Calculated properties

Crystal	Symmetry	Method	net magnetization [Bohr magnetons per atom]
Cd4CoCu3	P4/mmm	DFT-LDA	0.06